Calculated properties

compound, system, method, remark, mean static relative permittivity at constant strain, "εzz^S (static, z along the film normal)", orientationally averaged ε∞, "static dielectric tensor component ε11 at fixed strain, with 1 along the long axis a", strain-clamped static dielectric constant εbb, "low-frequency dielectric constant along [001], the polar axis, at constant strain"
Hf₀.₅Zr₀.₅O₂ in the polar orthorhombic Pca2_1 phase, "(111) film, biaxial strain ε = -2%, one quasi-random cation arrangement in a Hf₁₆Zr₁₆O₆₄ cell", r²SCAN+rVV10, not checked against measurements, 21.7, 23.0, 4.91, 19.0, 23.1, 23.1